Computed values

Q: What does PBE give for tetragonal tungsten trioxide (space group P4/ncc) (remark: doubtful)?
A: The electron effective mass is 0.26 m_0.
In experiments on WO3 (P21/c), the electron mass is 0.9 m_e (298 K, approximate value).